Ba2LaO3 in Immm, Zn interstitial (Zn_i) / r²SCAN / voltage for inserting one zinc atom: -1.52 V / lattice volume expansion due to a single zinc interstitial: 250.5 Å^3 / ΔM_tot of the cell on adding one Zn atom: 3.94 μ_B
Fe2Co3 in I4/mmm, Zn interstitial (Zn_i) / r²SCAN (remark: with one Co atom pushed out of its site) / voltage for inserting one zinc atom: -2.61 V / lattice volume expansion due to a single zinc interstitial: 20.4 Å^3
Nb3B2 in P4/mbm, interstitial Zn / r²SCAN (remark: with one B atom pushed out of its site) / voltage for inserting one zinc atom: -2.38 V / lattice volume expansion due to a single zinc interstitial: 18.7 Å^3
SrLaNi8B2 in P6/mmm, interstitial Zn / r²SCAN (remark: with one Ni atom pushed out of its site) / voltage for inserting one zinc atom: -0.41 V / lattice volume expansion due to a single zinc interstitial: 18.5 Å^3